Computed values

At the RPBE//r²SCAN+rVV10 level, the reaction 1/2 F2(g) → F(surface) on Mo(110), with half a layer of O in threefold hollows (2×1), after adsorbing 21.5 F per nm² (1.12 nm² cell) (remark: r2SCAN+rVV10 missed its lab check; a rebuilt layer, which a real surface needn't reach) shows an integral reaction energy at this coverage, averaged from zero coverage of -3.01 eV and a mean energy change of the reaction on going from 14.3 nm⁻² to this coverage of -3.12 eV.
According to DFT-r2SCAN, rock salt AlN with Ca on 4.17% of the cation sites and Ti on 4.17% of the cation sites (stress-free, one quasi-random Al44Ca2Ti2N48 cell) (remark: the same calculation in r2SCAN+rVV10 missed its lab check) has a relative energy with respect to the wurtzite phase of 329.9 meV per formula unit.
At the RPBE//rev-vdW-DF2 level, NO* → N* + O* on Co/Si-terminated CoSi(100) shows an E<sub>a</sub> from the adsorbed reactant of 1.24 eV.
At the r²SCAN+rVV10 level, one Ti atom on free-standing monolayer 1H-MoS2 with Nb in place of one Mo (at the transition state for passing through) shows a d<sub>⊥</sub> from the sheet mid-plane of 0.51 angstrom, a Q<sub>B</sub>(Ti) of 1.46 e, a Hirshfeld spin population of Ti, N↑ − N↓ of 0.34 μB, a total spin magnetic moment of 1 μB, a nearest-neighbour Ti–S distance of 2.19 angstrom and a nearest-neighbour Ti–Mo distance of 2.41 angstrom.
At the ωB97M(2)//PBE0-D3(BJ) level, the gas-phase reaction Zr(MeCp)2Me(OMe) → Zr(MeCp)2(OMe) + Me (remark: not checked against measurements) shows a bond dissociation enthalpy (BDE) at 298 K of 254.4 kJ mol⁻¹.
According to DFT-r2SCAN, D513 Ni2Al3(11-20) with a flat, clean surface (cell cross-section parallel to the surface: 135 Å²) has a top interlayer relaxation Δd<sub>12</sub> (negative = contraction) of -1.3 %.
According to RPBE//rev-vdW-DF2, the reaction W(CO)4* → W(CO)3* + CO* on W(110) (remark: the barrier may be far too high, as the path may not begin at the reactant's lowest pose) has an E<sub>a</sub> from the adsorbed reactant of 0.68 eV.
At the rev-vdW-DF2 level, V<sub>6</sub>Si<sub>5</sub> (Ibam) shows a heat of formation at 298 K from harmonic phonons of -0.511 eV atom⁻¹.
At the harmonic transition-state theory on optB88-vdW//rev-vdW-DF2 level, the elementary step AlH<sub>2</sub>(N(CH<sub>3</sub>)<sub>2</sub>)* → AlH(N(CH<sub>3</sub>)<sub>2</sub>)* + H* over the Al-terminated RuAl(100) slab (remark: the same calculation in rev-vdW-DF2 missed its lab check on barriers) shows a log10 of the rate constant of the forward reaction in s⁻¹ at 200 °C of 4.2, a log10 of the rate constant of the forward reaction in s⁻¹ at 300 °C of 5.8, a log10 of the rate constant of the forward reaction in s⁻¹ at 400 °C of 6.9, a log10 of the backward rate constant in site⁻¹ s⁻¹ at 300 °C and unit coverages of 9.8 and a log10 of the reaction probability per gas-surface collision at 300 °C of 0.0.
According to r²SCAN + harmonic transition-state theory, O migration by the interstitial mechanism in TaN (P-6m2) (in the fastest direction, along [001], under 1 bar each of H2O and H2, as if the solution stayed dilute and no compound formed) (remark: not checked against measurements; a lower path may have been missed) has a log₁₀[Φ/(atoms m⁻¹ s⁻¹)] at 100 °C of -69.7, a log₁₀[Φ/(atoms m⁻¹ s⁻¹)] at 400 °C of -29.6 and a log₁₀[Φ/(atoms m⁻¹ s⁻¹)] at 800 °C of -10.9.
At the RPBE on rescaled r²SCAN geometries level, one C atom captured by the Os monovacancy in OsAl (Pm-3m) (C coordination: 2 Al + 3 Os) (remark: not checked against measurements) shows an interstitial C–vacancy binding energy without zero-point correction (positive = attractive) of 0.25 eV and a trapping energy of interstitial carbon at the vacancy (positive if trapping is favourable, including r2SCAN zero-point energy) of 0.25 eV.
At the PBEsol + Boltzmann transport with a constant mean free path level, SrRh<sub>2</sub>P<sub>2</sub> (I4/mmm) (r2SCAN lattice parameters and atomic positions) (remark: the same calculation in r2SCAN missed its lab check; the mean Hall coefficient's sign depends on the scattering that is assumed) shows an ordinary Hall coefficient R<sub>0</sub> at 295 K in a weak field parallel to a (negative for electron-like carriers) of -0.510 ×10⁻¹⁰ m³/C, a weak-field ordinary Hall constant at 295 K for a c-axis field (positive if hole-like) of -1.47 ×10⁻¹⁰ m³/C and a 295 K ordinary Hall coeff. (low field, avg. over directions, − for electrons, + for holes) of -0.831 ×10⁻¹⁰ m³/C.
According to a collision-limit estimate on ωB97M(2)//PBE0-D3(BJ), the gas-phase reaction [Au(iPr-fmd)]2 → 2 Au(iPr-fmd) (iPr-fmd: N,N'-diisopropylformamidinato) (remark: not checked against measurements) has a log10 of the upper limit to the high-pressure-limit rate constant (s⁻¹) at 200 °C of -38.0, a log10 of the upper limit to the high-pressure-limit rate constant (s⁻¹) at 300 °C of -27.4 and a log10 of the upper limit to the high-pressure-limit rate constant (s⁻¹) at 400 °C of -20.0.
At the r²SCAN+rVV10//rev-vdW-DF2 level, the dissociation step *CH<sub>3</sub>CCHCCH → *CH<sub>3</sub>CCHC + *CH on the (111) facet of NiSi terminated by both Ni and Si (remark: the same calculation in rev-vdW-DF2 missed its lab check) shows an E<sub>a</sub> from the adsorbed reactant of 1.75 eV.
At the r²SCAN+rVV10 on rev-vdW-DF2 geometries level, an ordered monolayer of the thiol C4H10S (R-SH → RS* + ½ H2, R = butyl) on adsorbate-free Ir(111) surface (3.93 molecules/nm², 1 per cell) (remark: this kind of calculation missed its lab check; such changes were mostly too negative) shows a change in work function after coating (Δφ) of -1.97 eV.
At the r²SCAN molecular dynamics level, the recoil ejection of GeH2 from the surface of H-terminated Si<sub>0.5</sub>Ge<sub>0.5</sub>(100)-(2×1) (one H per dimer atom) after addition of 4.9 HCl per nm² (kick along the outward normal to the group GeH2 as a whole, which has 1 Ge-Si and 1 Ge-Ge bonds to the surface and whose Ge lies 3.36 Å below the highest atom, 1.22 nm² cell at 0 K) (remark: not checked against measurements) shows an outward E<sub>kin</sub> of GeH<sub>2</sub> after escape (estimate for 5.831 eV recoil) of 0.15 eV and an outward E<sub>kin</sub> of GeH<sub>2</sub> after escape (estimate for 6.468 eV recoil) of 1.03 eV.
According to r²SCAN+rVV10, one H2 molecule in Si<sub>30</sub>B<sub>8</sub>O<sub>72</sub> model of borosilicate glass with four B for every 15 Si (at the transition state in one cell's bottleneck window, ringed by 7 silicon, 3 boron and 10 oxygen atoms, centered 2.49 Å from the nearest atom of the unperturbed matrix, closest approach 2.40 Å between hydrogen and oxygen) (remark: the glass is a bond-switching model; one of the path's saddles is unconfirmed, so the barrier may be too low) has a net molecular charge (Bader) of 0.01 e, a molecular bond length of 0.742 angstrom, a maximum displacement d<sub>max</sub> of any glass atom of 0.17 angstrom and a glass deformation energy E<sub>def</sub> of 0.04 eV.
At the DFT-r2SCAN level, a Ga atom (bonded to 4 O; 3.27 Å from the defect) at an O vacancy (charge +2; the missing O was bonded to 1 In, 1 Ga and 2 Zn; nearest metals In at 2.4 Å, Zn at 2.5 Å, Zn at 2.8 Å, Ga at 3.0 Å and Ga at 3.3 Å) in amorphous indium gallium zinc oxide with an atomic ratio of In:Ga:Zn = 1:3:2 (remark: such values missed their lab check; a learned potential made the glass) shows a ⁷¹Ga quadrupole coupling C_Q (eQV_zz/h) of 13.8 MHz and a η<sub>Q</sub> of 0.70.
At the DFT-r2SCAN level, an O atom (neighbours Ga at 1.88 Å (which has 4 O), In at 2.22 Å (6 O), In at 2.28 Å (5 O), In at 2.31 Å (6 O)) in amorphous InGaZnO<sub>4</sub> generated with a cooling rate of 3 K/ps (undefected host, quenched structure no. 2) (remark: not checked against measurements; a learned potential made the glass) shows an initial-state oxygen 1s core-electron binding energy minus its mean value in the film without defects of 0.11 eV.
At the DD-PBE0 level, O interstitial in 4:1:1 (In:Ga:Zn) amorphous In-Ga-Zn oxide (peroxo site, q = 0 geometry: d(O–Zn) = 2.04 Å, d(O–In) = 2.20 and 2.46 Å, d(O′–In) = 2.10 and 2.35 Å) (remark: a learned potential made the glass; not checked against measurements, and a related check on crystals missed; a single hole may be bound too weakly; one site in one model) shows a trap depth E<sub>c</sub> − E<sub>t</sub> (0/−) of 0.62 eV, a trap depth E<sub>c</sub> − E<sub>t</sub> (−/2−) of 1.54 eV, an acceptor ionization energy (0/−) of 2.26 eV and a trap level E<sub>t</sub> − E<sub>v</sub> (−/2−) of 1.33 eV.
At the harmonic transition-state theory on optB88-vdW//rev-vdW-DF2 level, CH<sub>2</sub>C(a) → CHC(a) + H(a) on the Ru(10-15) facet (remark: the same calculation in rev-vdW-DF2 missed its lab check on barriers) shows a log10 of the rate constant of the forward reaction in s⁻¹ at 200 °C of 10.6, a log10 of the rate constant of the forward reaction in s⁻¹ at 300 °C of 11.0, a log10 of the rate constant of the forward reaction in s⁻¹ at 400 °C of 11.4 and a log10 of the backward rate constant in site⁻¹ s⁻¹ at 300 °C and unit coverages of 6.0.
At the PBE0-D3(BJ)//ωB97X-D3(BJ) level, the gas-phase dissociative electron attachment e⁻ + Se(NMe2)2 → Se(NMe2)⁻ + NMe2 (remark: not checked against measurements) shows a thermodynamic threshold (T = 0 K) of 0.39 eV.
According to ωB97M-V/SMD//B3LYP-D4, aqueous Si-O bond rupture in the Si(NHSiH<sub>3</sub>)(OSiH<sub>3</sub>)(OH)-OSiH<sub>3</sub> cluster model of Si oxynitride with H<sub>3</sub>PO<sub>4</sub> as the etching species (3 additional explicit water molecules, 1 M etchant, associative mechanism) (remark: this method missed its lab check) has a ΔG<sub>RC</sub> relative to isolated reactants (T = 25 °C) of 35.8 kJ mol⁻¹, a relative Gibbs energy of intermediate 1 (adduct, 25 °C, separated reactants = 0) of 1.6 kJ mol⁻¹, a Gibbs free energy of the second intermediate (adduct) relative to the separated reactants at 25 °C of 58.8 kJ mol⁻¹, a Gibbs free energy change from the isolated reactants to transition state 3 (silicon–oxygen bond scission) at 25 °C of 65.9 kJ mol⁻¹ and a relative Gibbs energy of the post-reaction complex (25 °C, separated reactants as zero) of 27.0 kJ mol⁻¹.
At the CCSD(T)//ωB97X-D3(BJ) level, the gas-phase dissociative electron attachment e⁻ + nBuNH2 → CH3CH2CH2CHNH2⁻ + H (parent molecule: butylamine) (remark: not checked against measurements) shows a thermodynamic threshold (T = 0 K) of 4.17 eV.